DFT results

a-InGaZnO₄ model prepared by cooling at 270 K/ps, In atom (bonded to 6 O; 3.67 Å from the defect) at an O vacancy (charge +2; the missing O was bonded to 1 In, 1 Ga and 2 Zn; nearest metals In at 2.4 Å, Zn at 2.4 Å, Ga at 2.6 Å, Zn at 3.0 Å and Zn at 3.2 Å) by HSE06 on r2SCAN geometries (remark: such values missed their lab check, which had only other elements; a learned potential made the glass) => ¹¹⁵In NMR quadrupolar coupling parameter C_Q 102 MHz